Simulation summary

## Nb4AlC2 (R-3m)
PET-MAD-S 1.6 (machine-learned potential) results
bulk modulus K: 185 GPa